{"formula": "In2Ga2Se3Te", "sg": "Cm, No. 8", "case": "+1% biaxial strain in the (100) plane", "xc": "r2SCAN+D3(BJ)", "longest distance from Ga to its first shell of neighbours [Å]": 2.660, "strain normal to the (100) plane [%]": -0.714}
{"formula": "Li3Sc3Ag3Al2Ga", "sg": "Imm2, No. 44", "case": "-1% biaxial strain in the (001) plane", "xc": "r2SCAN", "longest distance from Ga to its first shell of neighbours [Å]": 2.808, "strain normal to the (001) plane [%]": 1.121}
{"formula": "Fe5Ga", "sg": "Cmmm, No. 65", "case": "+1.6% biaxial strain in the (001) plane", "xc": "r2SCAN", "longest distance from Ga to its first shell of neighbours [Å]": 2.989, "strain normal to the (001) plane [%]": -2.510}
{"formula": "In3GaSeS3", "sg": "Pm, No. 6", "case": "-3% biaxial strain in the (001) plane", "xc": "HSE06", "longest distance from Ga to its first shell of neighbours [Å]": 2.680, "strain normal to the (001) plane [%]": 0.829}
{"formula": "GaAlN2", "sg": "Pmn2_1, No. 31", "case": "-1.5% biaxial strain in the (001) plane", "xc": "r2SCAN", "longest distance from Ga to its first shell of neighbours [Å]": 1.945, "strain normal to the (001) plane [%]": 0.753}
{"formula": "TiGaSi", "sg": "Cmcm, No. 63", "case": "+2.4% biaxial strain in the (001) plane", "xc": "r2SCAN", "longest distance from Ga to its first shell of neighbours [Å]": 3.209, "strain normal to the (001) plane [%]": -1.588}
{"formula": "In2Ga2PSb3", "sg": "Cm", "case": "at 6 GPa", "xc": "r2SCAN", "longest distance from Ga to its first shell of neighbours [Å]": 2.602, "change in volume [%]": -8.677}
{"formula": "Al4GaN5", "sg": "Immm, No. 71", "case": "-2.4% biaxial strain in the (001) plane", "xc": "r2SCAN", "longest distance from Ga to its first shell of neighbours [Å]": 2.068, "strain normal to the (001) plane [%]": 0.820}
{"formula": "TiV2Ga3", "sg": "Cmmm, No. 65", "case": "+2.4% uniaxial strain along [010]", "xc": "r2SCAN", "longest distance from Ga to its first shell of neighbours [Å]": 2.820, "mean transverse strain [%]": -0.879}
{"formula": "In3GaP3As", "sg": "Amm2, No. 38", "case": "+3% biaxial strain in the (001) plane", "xc": "HSE06", "longest distance from Ga to its first shell of neighbours [Å]": 2.531, "strain normal to the (001) plane [%]": -3.114}
{"formula": "Al3GaO4", "sg": "P1, No. 1", "case": "-1.2% uniaxial strain along [001]", "xc": "r2SCAN", "longest distance from Ga to its first shell of neighbours [Å]": 1.943, "mean transverse strain [%]": 0.393}
{"formula": "Ba2Au4ZnGaIn2", "sg": "C222, No. 21", "case": "+1% biaxial strain in the (001) plane", "xc": "r2SCAN", "longest distance from Ga to its first shell of neighbours [Å]": 2.737, "strain normal to the (001) plane [%]": -1.710}
{"formula": "Ga3AlP2As2", "sg": "Fmm2, No. 42", "xc": "r2SCAN", "longest distance from Ga to its first shell of neighbours [Å]": 2.437}
{"formula": "β-Ga2Se3", "sg": "Cc", "case": "+0.8% biaxial strain in the (001) plane", "xc": "r2SCAN", "longest distance from Ga to its first shell of neighbours [Å]": 2.477, "strain normal to the (001) plane [%]": -0.242}
{"formula": "Ga4PSb3", "sg": "Cm", "case": "-1.6% biaxial strain in the (001) plane", "xc": "r2SCAN", "longest distance from Ga to its first shell of neighbours [Å]": 2.668, "strain normal to the (001) plane [%]": 1.091}